Simulation summary

Formula; Case; Functional; Remark; ¹⁷O quadrupole coupling C_Q (eQV_zz/h) [MHz]; η (EFG)
low-density amorphous InGaZnO4 (4.75 g/cm³); "O atom (bonded to 1 In and 2 Ga; 3.96 Å from the defect) at an O vacancy (charge +2; the missing O was bonded to 1 In, 1 Ga and 1 Zn; nearest metals Zn at 2.0 Å, In at 2.3 Å, Ga at 2.9 Å, Zn at 3.2 Å and Ga at 3.3 Å)"; r2SCAN meta-GGA; "such values missed their lab check; a learned potential made the glass"; 3.72; 0.11